First-principles data

compound & case & functional & remark & result \\
\hline
Si(100)-(2×1) surface with every surface dimer terminated by one H per atom & etch step H(g) → H (on its neighbour Si), with the surface's Si-Si parted (the first reaction of H• near the Si-Si back bond of (*Si)2(*SiH)SiH), surface area of 1.18 nm² per cell & r2SCAN+rVV10 & this method missed its lab check on barriers; another bond may react more easily; no saddle was found; semilocal DFT tends to lower or remove radicals' barriers & activation energy from the initial state 0.00 eV \\
α-cristobalite SiO2(101) terminated by 4.9 non-geminal single silanol groups per nm² & reaction O-SiMe3* + NH3 → O-H* + SiMe3(NH2) (inhibitor's displacement; following O-H* + SiMe3(NMe2) → O-SiMe3* + HNMe2; the grafted Si is bonded to one O of the surface), A = 1.63 nm² per surface cell & r2SCAN+rVV10 & not checked against measurements; a higher saddle may lie on the way & ΔE‡ (from the adsorbed state) 1.71 eV; transition state energy with respect to the isolated reactants 0.99 eV; ΔE‡_rev (adsorbed products) 0.81 eV; effective energy barrier including the desorption step (largest climb from any state to any later state) 1.77 eV \\
otherwise H-covered Si(001) with a (2×1) reconstruction & reaction SiH2Cl2(g) → SiH2Cl* + Cl* (dissociative adsorption; SiH2Cl goes to the Ge atom and Cl to the Si atom) at the two atoms of one dimer (bare Si and bare Ge), A = 2.36 nm² per surface cell & RPBE//r2SCAN+rVV10 & r2SCAN+rVV10 missed its lab check on barriers & ΔE‡ (from the adsorbed state) 0.17 eV; transition state energy with respect to the isolated reactants 0.30 eV; reverse activation energy 1.61 eV; overall activation energy, largest rise from any state to a later one 0.30 eV \\
NH2/NH-terminated β-Si3N4(0001) (6.0 NH2 nm⁻², 6.0 NH nm⁻²) & reaction N-Ti(NMe2)3* + NH3 → N-Ti(NH2)(NMe2)2* + HNMe2 (co-reactant's ligand exchange; following N-H* + Ti(NMe2)4 → N-Ti(NMe2)3* + HNMe2; the grafted Ti is bonded to one NH of the surface), A = 1.50 nm² per surface cell & ωB97M-V//r2SCAN+rVV10 & r2SCAN+rVV10 missed its lab check on barriers & ΔE‡ (from the adsorbed state) 0.94 eV; transition state energy with respect to the isolated reactants 0.59 eV; ΔE‡_rev (adsorbed products) 0.35 eV \\
amorphous Al2O3 with 7.2 OH per nm² & reaction C5H9O2* + H* → tBuCOOH at a full inhibitor layer of pivalic acid (bound by tBuCOOH + OH* → C5H9O2* + H2O; 3.6 per nm²), 1.11 nm² cell & r2SCAN+rVV10 & this method missed its lab check on layers' densities and losses; one patch of a glass that a learned potential made; the slab has a lower form & E_a 0.98 eV; ΔE_r (products adsorbed on the surface) 0.55 eV; reaction energy including product desorption 1.66 eV; byproduct desorption energy, E_des 1.12 eV \\
(100) germanium with a 2×1 dimer reconstruction and every dimer atom singly H-terminated & etch step (*Ge)2(*GeH)GeH + H2(g) → (*Ge)(*GeH)GeH2 + *GeH (H2 breaking the Ge-Ge back bond), simulation cell of 1.28 nm² & r2SCAN+rVV10 & this method missed its lab check on barriers & barrier height ΔE‡ above the adsorbed pre-reaction complex 2.58 eV; barrier height relative to the separated reactants 2.53 eV; reverse activation energy 1.76 eV; overall activation energy (maximum energy increase from any state to any subsequent state) 2.58 eV \\
bare Co(0001) surface & reaction C2H3O2* → CH3* + CO2 at a full inhibitor layer of acetic acid (bound by AcOH → C2H3O2* + ½ H2; 6.8 per nm²), A = 1.47 nm² per cell & rev-vdW-DF2//r2SCAN+rVV10 & r2SCAN+rVV10 missed its lab check on layers' densities and losses; other bonds change too & E_a 2.19 eV; ΔE_r (products adsorbed on the surface) 1.44 eV; reaction energy including product desorption 1.20 eV; byproduct desorption energy, E_des -0.24 eV \\
4H-SiC(000-1) with single-bilayer steps and hydrogen passivation everywhere but the reaction site & reaction SiCl2(g) + CH3* → CH2(SiHCl2)* (insertion in a surface bond) at a surface Si atom at a step's edge, Si-H at a neighbouring site, 2.62 nm² periodic surface cell & HSE06-D3(BJ)//r2SCAN+rVV10 & not checked against measurements & ΔE‡ (from the adsorbed state) 2.27 eV; transition state energy with respect to the isolated reactants 1.37 eV; reverse activation energy 3.39 eV; overall activation energy, largest rise from any state to a later one 2.27 eV \\